Computed values

When SrU2O7 (space group R-3m, no. 166) is calculated with HSE, the calculated E_gap is 3.2 eV.
We ran r2SCAN+rVV10 on Tl2Cr2O7 (space group C2/c, no. 15) and found that its calculated smallest valence-to-conduction band separation at the same k-point is 2.07 eV.
We ran r2SCAN+rVV10 on AgPbOBr (space group P4/nmm, no. 129) (remark: without LO-TO splitting) and found that its ω_max(Γ) is 445 cm⁻¹.
We ran r2SCAN+rVV10 on RbIn3Ga2Te8 (space group C2/m, no. 12) and found that its ρ_calc is 5.67 g/cm^3, its energy above the lowest-energy combination of other phases is 28 meV atom⁻¹ and its atomization energy per atom is 3.00 eV/atom.
When YBi2O4Cl (space group P4/mmm, no. 123) is calculated with HSE, the calculated smallest valence-to-conduction band separation at the same k-point is 2.66 eV.
When Nb2C (space group P-3m1, no. 164) is calculated with phonons alone in r2SCAN, at 300 K, the electron MFP at room temperature from r²SCAN is 13.0 nm.
We ran r²SCAN on TbH3 (space group Fm-3m) and found that its enthalpy of formation is -0.6 eV/atom.
When Lu2H3Br2 (space group R-3m, no. 166) is calculated with r2SCAN+rVV10, the width of the transparency window above the lowest plasmon is 0.14 eV, the hyperbolic window width ΔE is 0.90 eV, the chroma C* is 6, the color coordinate L* is 53, the a* is -5 and the b* is -1.
We ran r2SCAN+rVV10 on Li6PdPt2 (space group P6/mmm) and found that its ρ_calc is 7.45 g/cm^3, its energy above the lowest-energy combination of other phases is 2 meV atom⁻¹, its atomization energy per atom is 3.38 eV/atom and its D(E_F) is 0.22 per eV per atom.
When SrZn2Ga2 (space group I4/mmm) is calculated with r²SCAN, the hyperbolic window width ΔE is 0.00 eV, the chroma C* is 8, the color coordinate L* is 76, the a* is -7, the b* is -4 and the lowest plasma energy ħω_p over all polarisations is 5.72 eV.
When CdSbS2Br (space group C2/m, no. 12) is calculated with r2SCAN+D4, averaged at 300 K, the mean hole effective mass m_h* is 1.37 mₑ.
When Ti6Sn2B (space group P-62m, no. 189) is calculated with r²SCAN, the bulk elastic modulus is 127 GPa.
We ran r²SCAN on TlPbTe2Cl2 (space group P4mm, no. 99) (wavelength: 1550, thickness: 10) and found that its a* is 15, its b* is 23, its chroma C* is 28, its solar absorptivity of a planar surface is 44 %, its luminous transmittance in daylight (10 nm film) is 85 % and its hyperbolic window width ΔE is 1.99 eV.
When CsHfIO6 (space group P312, no. 149) is calculated with r2SCAN+rVV10, the ρ_calc is 5.37 g/cm^3, the energy above the lowest-energy combination of other phases is 91 meV atom⁻¹ and the atomization energy per atom is 4.70 eV/atom.
We ran r2SCAN+rVV10, averaged at 300 K on RhSeCl (space group C2/m) and found that its mean hole effective mass m_h* is 1.45 mₑ.
When Tl4ZnCl6 (space group R-3c, no. 167) is calculated with r²SCAN, the mean atomic volume is 29 Å3/atom.
We ran PBEsol, for the best-conducting or the mean polarisation on ThNiGeSi (space group Cmcm, no. 63) (wavelength: 633, thickness: 10) and found that its lowest plasmon energy for the most conductive or the average polarisation is 15.99 eV.
When SrGa2GeO6 (space group Cmcm, no. 63) (temperature: 300) is calculated with Boltzmann equation in PET-MAD, on a structure that the potential relaxed and DFT didn't, the off-diagonal share of the lattice thermal conductivity at room temperature in an MLIP-based BTE calculation is 4 %, the four-phonon scattering fraction for heat-carrying phonons at room temperature (BTE, MLIP) is 3 % and the κ-weighted median phonon MFP (MLIP, BTE, 300 K) is 31.0 nm.
We ran r²SCAN on LiTaF6 (space group R-3) and found that its static relative permittivity is 6.
When Mg8Mo5Pd7 (space group P4/mmm, no. 123) (wavelength: 633, thickness: 10) is calculated with GGA-PBEsol, the mean absorption cross section per unit volume of a small sphere in water at wavelengths from 400 to 700 nm is 18.0 μm² per μm³, the mean absorption cross section per unit volume of a small sphere in water at wavelengths from 700 to 1350 nm is 3.9 μm² per μm³ and the ⟨ε_2^inter⟩ (λ = 800–2500 nm) is 44.1.
We ran r²SCAN on RbKWO4 (space group C2/m, no. 12) (remark: without LO-TO splitting) and found that its ω_max(Γ) is 939 cm⁻¹.
When AcPo (space group Fm-3m, no. 225) is calculated with r2SCAN+rVV10, the ρ_calc is 9.13 g/cm^3, the energy above the lowest-energy combination of other phases is -53 meV atom⁻¹, the atomization energy per atom is 4.56 eV/atom and the D(E_F) is 0.68 per eV per atom.
We ran DD-r2SCANH with spin-orbit coupling on Sr6N3HI2 (space group P-3m1, no. 164) and found that its DD-r²SCANH E_g(min. direct) − E_g(fundamental) is 0.00 eV.
When AgBrF (space group P4/mmm, no. 123) is calculated with r2SCAN, from the optical spectrum, the Drude plasma frequency is 4.58 eV.
When NaLaS2 (space group R-3m, no. 166) is calculated with r2SCAN+rVV10, the wavenumber of the lowest optical phonon at the Γ point is 118 cm⁻¹, the highest zone-centre vibrational frequency including the LO shift is 307 cm⁻¹, the lowest polar transverse optical phonon frequency ω_TO is 171 cm⁻¹ and the zero-frequency birefringence is 0.83.
We ran HSE on LiHfON (space group Pmmn, no. 59) and found that its calculated smallest valence-to-conduction band separation at the same k-point is 3.07 eV.
When Nb2SiI2 (space group P-3m1, no. 164) is calculated with r2SCAN+rVV10, the magnetization M is 0.0 Bohr magnetons per atom.
When MgBeSi (space group P4/nmm, no. 129) is calculated with r²SCAN, the calculated E_gap is 0.0 eV.
We ran r²SCAN on Ruddlesden-Popper Ba2ZrS4 and found that its high-frequency dielectric constant ε_∞ (r2SCAN) is 6.37.
When NbOI2 (space group C2) is calculated with HSE, the calculated smallest valence-to-conduction band separation at the same k-point is 1.76 eV.
When Ho2CuSb4 (space group C2/m) is calculated with r2SCAN+rVV10, the spin polarization of the current (negative for minority spin) is 0.0 %, the square root of the Fermi-surface average of v_F² is 8.03 10⁵ m/s, the lowest Drude plasma frequency in any crystal direction is 1.27 eV, the resistivity–mean free path product is 25.5 10⁻¹⁶ Ω m², the best-axis ρλ product is 17.1 10⁻¹⁶ Ω m² and the worst-axis ρλ product is 170.7 10⁻¹⁶ Ω m².
When RbHgBr3 (space group Pnma, no. 62) is calculated with r2SCAN+rVV10, the effective hole mass m_h* along the direction of largest mass is 3.04 mₑ, the energy separation to the next band at the valence band maximum is 0.01 eV, the minimum energy separation to the next conduction band for states near the CBM is 0.97 eV, the smallest energy separation to the next band among states near the valence band maximum is 0.00 eV, the absolute CBM offset between spin channels is 0.00 eV and the depth of the highest opposite-spin valence state below the valence band maximum is 0.00 eV.